According to r2SCAN, NbV5Ga6 [P2/m] has an electric field gradient (EFG) Vzz at niobium nuclei of 4.77 ×10²¹ V/m², an asymmetry parameter of the electric field gradient at Nb of 0.29, a Nb NQCC (absolute value) of 36.9 MHz and a highest ν_NQR(Nb) of 6.11 MHz.
At the r2SCAN level, TmNi2P2 [I4/mmm] shows an average Bader volume per Tm atom of 13.8 Å3, an average Bader volume per Ni atom of 11.2 Å3 and an average Bader volume per P atom of 15.8 Å3.
According to r2SCAN, Zn4SiS6 [No. 9] has a bandgap (r2SCAN, SOC not included) of 2.23 eV.
At the r2SCAN level, Y2Pd2Cu [No. 71] shows a C11 of 142 GPa, a C12 of 103 GPa, a C13 of 72.9 GPa, a C22 of 125 GPa, a C23 of 71.6 GPa and a C33 of 151 GPa.
According to r²SCAN+rVV10, Rb3HS [No. 2] has an energy offset between the first and second valence bands of 0.01 eV.
According to r2SCAN, Pt2ZrGa [Cmcm] has an imaginary part of the interband dielectric function at 3 eV of 19 and an imaginary part of the interband dielectric function at 5 eV of 10.
According to r2SCAN, Sr2AgMoO6 [No. 14] has a density of states effective mass for electrons of 1.9 m_e, a 300 K effective density of conduction-band states NC of 6.5e+19 cm⁻³, a gap to the next-higher conduction band in the same spin channel of 0.00 eV, a hole effective mass mp* of 2.1 m_e, a hole density-of-states effective mass of 5.2 m_e and a valence-band effective DOS at room temperature of 3e+20 cm⁻³.
According to r2SCAN, Sc3Zn3In2 [No. 63] has a Sc 3d projected DOS at the Fermi level (states/eV per Sc atom) of 1.29, a Zn 3d projected DOS at the Fermi level (states/eV per Zn atom) of 0.017, an In 5s projected DOS at the Fermi level (states/eV per In atom) of 0.020 and an In 5p projected DOS at the Fermi level (states/eV per In atom) of 0.33.